Computed values

## cubic CaSe(100)/cubic C(100) junction, lattice match 3
r²SCAN+rVV10 results
closest atomic contact across the interface: 2.04 Å

## Fm-3m Ag(111) on Pm-3m LaAlO3(110)
r²SCAN+rVV10 results
remark: this method failed a lab check: work of separation
work per unit area to separate the interface into two free surfaces: 0.834 J/m^2

## orthorhombic CuSbS$_{2}$(001)/hexagonal YCuO$_{2}$(11$\bar{2}$0) junction
r²SCAN+rVV10 results
work per unit area to separate the interface into two free surfaces: 0.930 J/m^2
closest atomic contact across the interface: 2.30 Å
interfacial dipole: 1.16 eV

## GaAs/GaAs$_{0.375}$P$_{0.625}$ interface, (001) orientation, at the in-plane lattice constant of GaAs
HSE06 with spin–orbit coupling results
conduction band step from GaAs to GaAs$_{0.375}$P$_{0.625}$: 0.215 eV
valence band step from GaAs$_{0.375}$P$_{0.625}$ to GaAs: 0.162 eV
calculated band gap E$_{g}$ of GaAs: 1.30 eV
calculated band gap E$_{g}$ of GaAs$_{0.375}$P$_{0.625}$: 1.68 eV

## face-centered cubic Pd(111)/cubic ScPd$_{3}$(111) junction
r²SCAN+rVV10 results
work per unit area to separate the interface into two free surfaces: 3.95 J/m^2
closest atomic contact across the interface: 2.73 Å
work function of Pd minus that of ScPd$_{3}$: 0.769 eV

## rutile-type RuO$_{2}$(100)/rhombohedral Bi$_{2}$Te$_{3}$(0001) junction
r²SCAN+rVV10 results
closest atomic contact across the interface: 2.99 Å
interfacial dipole: 0.613 eV

## cubic LaH$_{2}$(111)/B1 HoS(100) junction
r²SCAN+rVV10 results
work per unit area to separate the interface into two free surfaces: 0.977 J/m^2
closest atomic contact across the interface: 2.22 Å
work function of LaH$_{2}$ minus that of HoS: 0.181 eV

## TiS$_{2}$/1L-WSi$_{2}$N$_{4}$ contact
r²SCAN+rVV10 with HSE06 band edges results
remark: this method failed a lab check: a barrier's change between two contacts, against spectra
Φ$_{Bn}$: 2.35 eV
Φ$_{Bp}$: 0.347 eV

## I4/mmm In(001) on P-1 HfZrO4(001) [baddeleyite (001)]
r²SCAN+rVV10 results
remark: this method failed a lab check: work of separation
work per unit area to separate the interface into two free surfaces: 0.588 J/m^2

## cubic ScPt(110)/hexagonal TaSi$_{2}$(10$\bar{1}$0) junction
r²SCAN+rVV10 results
work per unit area to separate the interface into two free surfaces: 3.28 J/m^2
closest atomic contact across the interface: 2.47 Å
work function of ScPt minus that of TaSi$_{2}$: -0.137 eV

## rhombohedral Ni$_{3}$Se$_{2}$(11$\bar{2}$0)/rhombohedral ScAlCO(01$\bar{1}$2) junction, lattice match 2
r²SCAN+rVV10 results
closest atomic contact across the interface: 1.89 Å
interfacial dipole: 1.38 eV

## bilayer with SnSe$_{2}$ on top of HfSe$_{3}$
r²SCAN+rVV10 results
interlayer binding energy: 14.4 meV Å⁻²
interlayer separation: 3.54 Å
interfacial dipole: 0.0921 eV

## orthorhombic perovskite YScO$_{3}$(100) contacted by cubic Ca(110)
r²SCAN+rVV10 with HSE06 band edges results
remark: this method failed a lab check: a barrier's change between two metals on one substrate
Φ$_{Bn}$: 1.70 eV
Φ$_{Bp}$: 4.61 eV

## rhombohedral MgCN$_{2}$(01$\bar{1}$2) deposited on hexagonal WSe$_{2}$(0001)
r²SCAN+rVV10 with HSE06 band edges results
valence band step from WSe$_{2}$ to MgCN$_{2}$: -1.05 eV
conduction band step from WSe$_{2}$ to MgCN$_{2}$: 2.56 eV

## monoclinic Pd$_{5}$B$_{2}$(100)/tetragonal Mo$_{2}$B(101) junction
r²SCAN+rVV10 results
work per unit area to separate the interface into two free surfaces: 3.89 J/m^2
closest atomic contact across the interface: 2.26 Å
work function of Pd$_{5}$B$_{2}$ minus that of Mo$_{2}$B: 0.303 eV

## hexagonal Nb$_{2}$AlC(0001)/cubic AlAs(110) junction
r²SCAN+rVV10 results
closest atomic contact across the interface: 2.56 Å
interfacial dipole: 0.569 eV